First-principles data

Compound	Space group	Method	Formation energy from the elements [eV/atom]
trigonal Al2Ta7TiC6	P3m1, trigonal	PET-OMat-S (machine-learned potential)	-0.66